formula, space group, case, functional, remark, result
gas-phase reaction SiF3I → SiF3 + I, -, -, a collision-limit estimate on ωB97M(2)//PBE0-D3(BJ), not checked against measurements, log10 of an upper bound on the high-pressure rate constant in s⁻¹ (200 °C) -19.6; log10 of an upper bound on the high-pressure rate constant in s⁻¹ (300 °C) -13.3; log10 of an upper bound on the high-pressure rate constant in s⁻¹ (400 °C) -8.8
atomic Zn adsorbed on Mo(110), -, -, RPBE//rev-vdW-DF2, the same calculation in rev-vdW-DF2 missed its lab check on binding energies, harmonic free energy of adsorption at 10 Pa (200 °C) -0.16 eV; harmonic free energy of adsorption at 10 Pa (300 °C) 0.04 eV; harmonic free energy of adsorption at 10 Pa (400 °C) 0.23 eV
SiH2F2 on the Si/Ti-terminated C54 TiSi2(131) surface (a < b < c setting), -, -, rev-vdW-DF2, "this method missed its lab check; some starts fell apart, so it may be short-lived", "adsorption energy (negative if bound) -1.26 eV; formation energy (against HF(g), SiH4(g) and H2(g)) -3.74 eV"
β-gallium(III) oxide, -, "interstitial C (C_i), charge 0, at a 3-fold site of O, C1 symmetry, local vibrational mode: the 2nd highest of 2, an asymmetric Ga-C-Ga stretch", r²SCAN, "its lab check passed, but had no case like this", harmonic wavenumber 877 cm-1; harmonic wavenumber (¹³C in place of ¹²C at the defect's C) 846 cm-1
the gas-phase dissociative ionization e⁻ + AlMe3(py) → AlMe3 + pyridine⁺ + 2 e⁻, -, py: pyridine, ωB97M-V//ωB97X-D3(BJ), not checked against measurements, thermochemical threshold energy at 0 K 10.20 eV
gas-phase electron-impact dissociative ionization e + RuI2(CO)2 → RuI2(CO)⁺ + CO + 2e, -, -, CCSD(T)//ωB97X-D3(BJ), not checked against measurements; a ground state's spin is unsure, thermochemical threshold energy at 0 K 10.26 eV
reaction TaO(OH)3(g) → TaO(OH)2(g) + OH(g), -, -, B2GP-PLYP-D3(BJ)//ωB97X-D3(BJ), not checked against measurements, bond dissociation energy at 0 K 5.53 eV
Zr substitutional at the Mo site of freestanding single-layer 2H-MoSe2, -, -, HSE, "such sites, shapes and spins missed their lab check", "distance from the Zr atom to its nearest neighbour, Se (charge +1) 2.64 Å; Bader charge of the Zr atom (charge +1) 1.84 e; distance from the Zr atom to its nearest neighbour, Se (charge 0) 2.62 Å; Bader charge of the Zr atom (charge 0) 1.82 e; net spin moment (charge -1) 1 μB; distance from the Zr atom to its nearest neighbour, Se (charge -1) 2.60 Å"
amorphous In-Ga-Zn-O (In:Ga:Zn = 1:1:4), -, "Zn atom (bonded to 4 O; 2.46 Å from the defect) at interstitial H (charge -1; as H on metal; nearest metals Zn at 1.6 Å, Zn at 2.0 Å, Zn at 2.5 Å, Zn at 2.7 Å and Zn at 3.1 Å)", r²SCAN, "not checked against measurements; a learned potential made the glass; usually not the lowest form at this charge; without the cell's charged background, about 0.2 eV higher per unit of positive charge; with the core hole its sign may differ", initial-state Zn 1s binding-energy shift (relative to its element's mean in the defect-free film) -0.01 eV; initial-state Zn 1s binding-energy shift (relative to the same atom without the defect) -0.14 eV
Si (silicon), -, "B-In pair (B_Si–In_Si), spin magnetic moments of 1 and 0 μB in charge states -1 and -2, respectively", r2SCAN + one-dimensional multiphonon theory with HSE06 coupling, "the pair isn't bound at some charges; from an extrapolated curve; other routes probably dominate; such values missed their lab check badly, and real capture can be far faster", direct multiphonon capture cross-section at 300 K (hole capture at charge -2) 1.2e-20 cm²
bixbyite indium(III) oxide, Ia-3, "substitutional Cl impurity at the O site (Cl_O), ground-state structure at each charge state q", HSE, not checked against measurements, "lowest principal value of the elastic dipole (positive if it expands the crystal) (charge +1, Fermi level at the valence band top) 8.8 eV; middle principal value of the elastic dipole (positive if it expands the crystal) (charge +1, Fermi level at the valence band top) 11.5 eV; highest principal value of the elastic dipole (positive if it expands the crystal) (charge +1, Fermi level at the valence band top) 18.6 eV"
amorphous In-Ga-Zn-O (In:Ga:Zn = 2:2:1), -, "Ga atom (bonded to 4 O at 1.84 to 1.87 Å) (the lower in coupling of 2 such), defect-free, melt-quenched sample 8", HSE06 on r2SCAN geometries, such values missed their lab check; a learned potential made the glass, quadrupole coupling C_Q of ⁷¹Ga 6.5 MHz
antipolar Pbca polymorph of ZrO2 co-substituted with lanthanum (3.12% of metal sites) and gallium (3.12% of metal sites) and compensated by oxygen vacancies (1.56% of oxygen sites), -, "fully relaxed, single Zr30LaGaO63 SQS", r2SCAN+rVV10, -, mean Bader charge of La 2.13 e; mean Bader charge of Zr 2.68 e; mean Bader charge of Ga 2.01 e; mean Bader charge of O -1.34 e
gas-phase reaction ZnMe(NHiPr) → ZnMe(NH2) + propene, -, -, transition-state theory on CCSD(T)//PBE0-D3(BJ), not checked against measurements, log10 of the high-pressure rate constant in s⁻¹ (200 °C) -16.9; log10 of the high-pressure rate constant in s⁻¹ (300 °C) -11.7; log10 of the high-pressure rate constant in s⁻¹ (400 °C) -8.0
polar orthorhombic (Pca21) Hf0.5Zr0.5O2 with Mg on 3.12% of the cation sites and compensating vacancies on 1.56% of the O sites, -, "(001) film at -3% biaxial strain, one quasi-random Zr16Hf15MgO63 cell", r²SCAN, not checked against measurements, lattice constant a 5.100 Å; lattice constant b 4.898 Å; lattice constant c 5.191 Å
(11-20)-oriented 180° domain wall in Ga0.567Sc0.433N with the wurtzite structure, -, "(11-20) armchair IDB, one 240-site random-alloy cell", r2SCAN+rVV10, not checked against measurements, "wall energy 221 mJ/m²; mean barrier for the wall to move one step, held flat 141 mJ/m²"
"(Lu, Nb)-codoped t-HfO2 (P42/nmc) with dopants on 6.25% and 6.25% of cation sites, respectively", -, "fully relaxed, single Hf28Lu2Nb2O64 SQS", GGA-PBEsol, "not checked against measurements; the tetragonal cell is distorted, and is tetragonal only on average; the cell is held, and may deform if free", mean optical permittivity 5.22
B2 ScPt, Pm-3m, r2SCAN-optimized geometry, LAK + Boltzmann transport with a constant mean free path, the same calculation in r2SCAN missed its lab check; the lattice has imaginary phonons at 295 K in one or more functionals, ordinary weak-field Hall coefficient at 295 K (negative if electron-like) -0.046 ×10⁻¹⁰ m³/C
V_O point defect at the 180° DW on (010) in o-HfO2 (Pca2_1), -, "with the tetragonal pattern kept and the polar layers in register, at -1% biaxial strain across the polar axis, charge +2, defect at (0.25, 0.75, 0.25) of the non-polar parent's cell, 3-fold O site, one defect per 53 Å² of wall", r2SCAN on r2SCAN+rVV10 geometries, "not checked against measurements; the wall slides freely from some places; the wall is held partway through a step, so it depends on the defects' spacing; uncorrected for its images' field, which can attract the wall", binding energy to the wall (positive if they attract) 0.571 eV
gas-phase dissociation Al(MeCp)Me2 → Al(MeCp)Me + CH3, -, -, r2SCAN-D4//ωB97X-D3(BJ), not checked against measurements, bond dissociation energy at 0 K 3.02 eV
amorphous In-Ga-Zn oxide (In:Ga:Zn = 2:1:1), -, "O atom (bonded to 1 Ga and 3 Zn; 2.84 Å from the defect) at an O vacancy (charge 0; the missing O was bonded to 2 Ga and 1 Zn; nearest metals Zn at 1.5 Å, Ga at 1.6 Å, Ga at 2.3 Å, Ga at 2.5 Å and Ga at 3.4 Å)", HSE06 on r2SCAN geometries, such values missed their lab check; a learned potential made the glass, quadrupole coupling C_Q of ¹⁷O -2.92 MHz
gas-phase reaction SbH2(NHtBu) → SbH + tBuNH2, -, -, r2SCAN-D4//PBE0-D3(BJ), not checked against measurements, reaction enthalpy at 298 K 67.7 kJ/mol
elementary step C2H2_ads → 2 CH_ads at the Si-terminated tetragonal WSi2(112) surface, -, -, optB88-vdW//rev-vdW-DF2, not checked against measurements; the surface itself rearranges, reaction energy (each species adsorbed separately) -0.75 eV
gaseous TiI(OMe)3, -, -, PBE0-D3(BJ), -, dipole moment 4.25 D; HOMO energy -7.00 eV; computed HOMO-LUMO gap 5.61 eV; zero-point energy 331.2 kJ/mol; standard entropy at 298 K 499 J/(mol K); harmonic wavenumber of the strongest infrared band 1194 cm-1